DFT results

At the HSE06 on r2SCAN+rVV10 geometries level, rock salt AlN with Dy on 8.33% of the cation sites (stress-free, one quasi-random Al44Dy4N48 cell) (remark: not checked against measurements; 4f levels left out) shows a valence band edge relative to the wurtzite VBM, with levels aligned at the anions of 0.73 eV and a CBM relative to wurtzite CBM (aligned at the anions) of -0.20 eV.

According to r2SCAN+rVV10, a full inhibitor layer of aniline (bound by aniline → C6H6N* + ½ H2) on clean Ru(0001) surface (1.57 nm² cell, 1.9 molecules per nm²) has a work function φ of 3.72 eV.

According to DD-PBE0, interstitial hydrogen in amorphous indium gallium zinc oxide (In:Ga:Zn = 3:2:1) (174-atom sample no. 1) (remark: a learned potential made the glass; not checked against measurements) has an E_CBM − ε(+1/-1) for the lowest-energy site at each q (hydride only at q = -1) of -0.51 eV and an energy of the conduction band minimum relative to the (+1/-1) transition level, between each charge state's most favourable site of -0.15 eV.

According to r2SCAN+rVV10, GaEt3 adsorbed on bare anatase TiO2(101) (coverage 0.86 per nm², intact) (remark: not checked against measurements) has an adsorption energy E_ads (negative = exothermic) of -1.44 eV.

According to PBEsol, rutile TiO2 with 2 Ga_Ti and 1 V_O per 8-f.u. cell (lowest arrangement found, (110) film at 0% biaxial strain, space group P1, the ideal rutile cell's axes a ≤ b, single domain at 0 K and fixed strain) (remark: the same calculation in r2SCAN+rVV10 missed its lab check; functionals disagree on whether it's polar; for one orientation of the dopants; the cell is polar, so this may be a frozen ferroelectric's response; undoped rutile TiO2 comes out much too soft) has a smallest principal component of the static permittivity tensor of 56.0, an intermediate principal static relative permittivity of 93.4 and a largest eigenvalue of the static dielectric tensor of 133.

At the r2SCAN+rVV10//rev-vdW-DF2 level, atomic C adsorbed on Rh(211) precovered with 7.5 O per nm² (1.07 nm² cell) (remark: the same calculation in rev-vdW-DF2 missed its lab check on clean surfaces; the layer rearranges into a higher form than its reference, and a lower one may exist; the slab's lower magnetic state isn't used) shows a formation energy with CH4(g) and H2(g) as reference states of 1.45 eV and a change in E_ads with respect to the pristine surface (positive = less strongly bound) of 0.52 eV.

According to CCSD(T)//ωB97X-D3(BJ), the gas-phase ion-pair process e⁻ + Bi(NH2)2 → Bi(NH2)⁺ + NH2⁻ + e⁻ (remark: not checked against measurements) has a 0 K thermochemical threshold energy of 8.51 eV.

According to r2SCAN+rVV10, adsorbed AsH3 on the O-terminated TiN(111) surface, where O fully occupies the next N layer and every third O carries one H (coverage 1.08 per nm², intact) (remark: an idealized termination) has a net charge of the adsorbed species by Bader partitioning of 0.04 e and a ΔΦ_ads of -0.01 eV.

According to LDA, Ti-substituted Pca2₁ HfO2, 3.12% of cation sites (stress-free, one quasi-random Hf31TiO64 cell) has a one third of the trace of the static dielectric tensor at fixed strain of 22.0, a static dielectric constant along the long a axis at fixed strain of 19.8, a static dielectric constant along b at fixed strain of 24.5 and a static dielectric constant parallel to the polarization axis c at constant strain of 21.6.

According to r²SCAN, O dopant at the fcc-Cu Σ19[1-10](331) STGB (one solute atom per 1.11 nm²) (remark: this method missed its lab check) has a solute binding energy at the most stable site relative to an interstitial site in bulk Cu, negative if bound of -1.04 eV.

At the rev-vdW-DF2//r2SCAN+rVV10 level, a rearranged form of bare C54-TiSi2(001), after adsorbing 3.8 H per nm² (1.57 nm² cell) shows an E_vac − EF of 4.40 eV and a Δφ vs. the unmodified surface of -0.18 eV.

According to LAK on r2SCAN geometries, an O atom (bonded to 3 Ga; 3.18 Å from the defect) at an O vacancy holding two H (charge 0; as two H on metals; the missing O was bonded to 4 Ga; nearest metals Ga at 1.8 Å, Ga at 2.1 Å, Ga at 2.2 Å, Ga at 2.3 Å and Ga at 3.2 Å) in non-crystalline Ga2O3 (remark: such values missed their lab check; a learned potential made the glass) has an oxygen-17 quadrupolar coupling C_Q of 5.41 MHz.

According to rev-vdW-DF2, surface-bound Ir(CH2CHCH2)2(CH2CHCH) on IrSi (011) in the b < a < c axis setting, Si-terminated has a shortest adsorbate-to-substrate Ir–Si bond distance of 2.33 Å, a shortest adsorbate-surface Ir-Ir bond length of 2.77 Å, a shortest adsorbate-to-substrate C–Si bond distance of 1.89 Å, a shortest adsorbate-to-substrate C–Ir bond distance of 2.27 Å, a longest C-C bond length in the adsorbate of 1.52 Å and a d_max(Ir-C) within the adsorbate of 2.34 Å.

At the HSE06 ΔSCF on r2SCAN+rVV10 geometries level, an N atom (in C9H17N2Zr; bonded to 2 C and Zr, and to Zr of the surface; one of 2 alike) of the adsorbed product of the step O-H* + ZrCp(NMe2)3 → O-Zr(C5H5)(NMe2)2* + HNMe2 on surface-hydroxylated m-ZrO2(-111) (4.5 OH_br/nm²) (coverage 0.75 per nm²) (remark: not checked against measurements; the product may have lower forms) shows a ΔEB(N 1s) vs. gas-phase CpZr[N(CH3)2]3 (N bonded to 2 C and Zr) of -0.25 eV.

At the r2SCAN with HSE06 band edges level, Ag on the Sn site in inverse spinel dizinc stannate (space group P4122) shows a highest thermodynamically stable charge state of 1 e and a lowest stable defect charge state of -2 e.

At the HSE06 on r2SCAN geometries level, the N vacancy at the I1 stacking fault on (0001) in InN (indium mononitride) (space group P63mc) (charge +1) (remark: not checked against measurements) shows a dopant segregation energy at the site closest to the fault plane, taken from the side of the polar fault with the lower dopant energy, negative values meaning segregation is favored of 0.043 eV and a dopant segregation energy at the most favorable site near the fault, taken from the side of the polar fault with the lower dopant energy, negative values meaning segregation is favored of -0.005 eV.